Within r²SCAN, Cu21IrRh6Mg14 [P1] is found to have a magnetic moment of 0.0 μB/atom. Within r²SCAN, Li10Ba5Ge4SiO20 [I-4] is found to have a magnetic moment of 0.0 μB/atom.